Computed values

CuGa$_2$O$_4$ (copper(II) gallate) (space group P$\bar{1}$) by r²SCAN → largest atomic moment 0.64 μB, magnetisation 0.00 T, lead of parallel spins over the best other order -19.5 meV per magnetic atom